cubic W (wolfram) [Im-3m, cubic] (biaxial tension, ε_xx = ε_yy, σ_zz = 0, z ⊥ (100)) was studied in DFT (r2SCAN), where its M_biaxial (small-strain limit) equals 625 GPa.

Within DFT (r2SCAN), cubic RuAl (ruthenium monoaluminide) [Pm-3m, cubic] (biaxial tension, ε_xx = ε_yy, σ_zz = 0, z ⊥ (111)) is found to have a M_biaxial (small-strain limit) of 445 GPa.

rhombohedral LiNbO3 (lithium metaniobate) [R3c, rhombohedral] (LiNbO3-type, equibiaxial tensile strain in the (10-10) plane, relaxed along the plane normal) was studied in DFT (r2SCAN), where its M_biaxial (small-strain limit) equals 252 GPa.

orthorhombic NiSi (nickel monosilicide) [Pnma, orthorhombic] (MnP-type cell with c > a > b, balanced biaxial tensile strain in (010), normal direction unconstrained) was studied in DFT (r2SCAN), where its M_biaxial (small-strain limit) equals 144 GPa.

Within DFT (r2SCAN), Si [Fd-3m] (in biaxial tension in (111), equal strains in the plane, free along its normal) is found to have a M_biaxial (small-strain limit) of 233 GPa.

SiO2 [P3121] (α-quartz structure, in biaxial tension in (0001), equal strains in the plane, free along its normal) was studied in DFT (r2SCAN), where its M_biaxial (small-strain limit) equals 92.0 GPa.